DFT results

the SnGe<sub>2</sub>F<sub>8</sub> (1 0 1) surface [P2<sub>1</sub>/c] was studied in r2SCAN+rVV10, where its specific surface energy equals 0.2 J m⁻². Within r2SCAN, SrSnAs<sub>2</sub> [P2<sub>1</sub>/c] is found to have a mass density of 4.78 g/cm³ and a cohesive energy (E<sub>coh</sub>) of 3.35 eV atom⁻¹. Within r2SCAN+rVV10, the (0001) surface of Ti3Al2N2 [R-3m] is found to have a specific surface energy of 1.2 J m⁻². Na<sub>2</sub>MgSiSe<sub>4</sub> [C2] was studied in r2SCAN, where its CB to CB+1 separation ΔE at the CBM k-point equals 1.08 eV, its smallest energy separation to the next band among states near the valence band maximum equals 0.05 eV, its lowest hole effective mass in any crystal direction equals 1.36 mₑ, its m<sub>h</sub>* along the heaviest direction equals 6.25 mₑ, its absolute VBM offset between spin channels equals 0.00 eV and its VB1–VB2 splitting at the VBM equals 0.16 eV. Within r2SCAN (on a learned potential's structures, which DFT didn't relax again where its forces were small, with any size correction from that potential's own relaxations), Mg3TeO6 [R-3] is found to have an E<sub>m</sub>(V_O) along the lowest-barrier path of 1.75 eV. Hf<sub>3</sub>GeO<sub>8</sub> [I-42m] was studied in r2SCAN, where its volume equals 11 Å³/atom. Within r2SCAN, monoclinic Ba<sub>2</sub>BiTaO<sub>6</sub> is found to have a volume of 16 Å³/atom. the ScZr<sub>3</sub>N<sub>5</sub> (0 0 1) surface [Cm] was studied in r2SCAN, where its specific surface energy equals 1.4 J m⁻². Na<sub>2</sub>Gd<sub>2</sub>HfSi<sub>3</sub>O<sub>12</sub> [Ibca] (site: Gd1) was studied in r2SCAN+U ΔSCF, scaled to measurement, where its estimated energy of the first Ce³⁺ 4f–5d absorption band equals 2.99 eV. Within r2SCAN, the (211) surface of L12 Pt3In [Pm-3m] is found to have a specific surface energy of 1.6 J m⁻². MgHf2TaN4 [P4/mmm] was studied in r2SCAN, where its volume equals 11 Å³/atom. Within r2SCAN, NiRh<sub>3</sub> [Pm-3m] is found to have a rigidity modulus of 131 GPa and an elastic modulus (E) of 335 GPa. Within r2SCAN+rVV10, K4Na14Ba9O18 [P4mm] is found to have a K<sub>0</sub> of 60 GPa. Ti<sub>5</sub>Ta<sub>3</sub>N<sub>8</sub> [Im-3m] was studied in r2SCAN, where its total magnetic moment per atom equals 0.0 μ_B/atom. Within r2SCAN, RbW<sub>2</sub>O<sub>6</sub> [Pmma] is found to have a mass density of 7.31 g/cm³, an energy relative to competing phases of 9 meV per atom, a cohesive energy (E<sub>coh</sub>) of 6.10 eV atom⁻¹ and a D(E<sub>F</sub>) of 0.22 per eV per atom. the V<sub>3</sub>Ni (2 1 1) surface [Pm-3n] was studied in r2SCAN, where its workfunction equals 4.0 eV.